Calculated properties

Crystal & Symmetry & Case & Theory & Remark & Surface energy per unit area [J m⁻²] \\
\hline
Li$_{3}$Sr$_{3}$Ni$_{4}$N$_{4}$ (001) & Immm, orthorhombic & - & r2SCAN & - & 0.72 \\
Hf$_{2}$Sn (210) & Pnma, orthorhombic & - & r2SCAN & - & 1.52 \\
Sr2Au3Bi & Fmmm & (110) surface & r2SCAN & - & 0.51 \\
hexagonal BaFeO$_{3}$ (10$\bar{1}$1) & - & - & r2SCAN & - & 0.94 \\
Mn$_{7}$Pd$_{9}$ (101) & I4/mmm, tetragonal & - & r2SCAN & - & 1.82 \\
Pt8Ga2As & P4/mmm & (001) surface & r2SCAN & - & 1.16 \\
AgZn$_{2}$GaS$_{4}$ (001) & I$\bar{4}$2m, tetragonal & - & r2SCAN & - & 0.63 \\
Zr$_{2}$CoAl$_{8}$ (112) & P4/mmm, tetragonal & ISPIN = 1 & r2SCAN & - & 1.56 \\
W3Ge4 & I4/mmm & (114) surface & r2SCAN & - & 1.75 \\
A15 Zr3Sn & Pm-3n & (100) surface & r2SCAN & - & 1.56 \\
GeTe2 & P21/c & (001) surface & r²SCAN+rVV10 & - & 0.13 \\
Mg$_{2}$Ge$_{2}$As$_{3}$P (31$\bar{1}$) & C2, monoclinic & - & r2SCAN & may be polar & 0.79 \\
GaBi2Te & P4/mmm & (211) surface & r²SCAN+rVV10 & perhaps lowered by a distortion & 0.31 \\
Ce4N3F & Cmmm & (110) surface & r2SCAN & - & 1.18 \\
FeV$_{3}$(PO$_{4}$)$_{6}$ (11$\bar{2}$6) & R3, rhombohedral & - & r²SCAN+U & - & 0.99 \\
Mg$_{4}$Te$_{3}$Se (201) & P$\bar{4}$m2, tetragonal & - & r²SCAN+rVV10 & - & 0.59 \\
Rb$_{2}$Sb$_{4}$S$_{7}$ (10$\bar{2}$) & P2$_{1}$/c, monoclinic & - & r2SCAN & - & 0.17 \\
Tc$_{5}$Si$_{3}$ (112) & I4/mcm, tetragonal & - & r2SCAN & - & 2.34 \\
Ga$_{4}$GeSb$_{2}$Te (102) & I$\bar{4}$2m, tetragonal & - & r2SCAN & - & 0.59 \\
LiSrMgSiN3 & C2/m & (110) surface & r2SCAN & - & 1.16 \\
Ba$_{2}$NdAlO$_{5}$ (10$\bar{1}$) & P2$_{1}$, monoclinic & - & r²SCAN+rVV10 & - & 1.04 \\
V$_{5}$B$_{6}$ (111) & Cmmm, orthorhombic & - & r2SCAN & - & 3.31 \\
LiSrCu (201) & C2/m, monoclinic & - & r2SCAN & - & 0.43 \\
AgMg$_{2}$GaTe$_{4}$ (001) & I$\bar{4}$2m, tetragonal & - & r²SCAN+rVV10 & - & 0.53 \\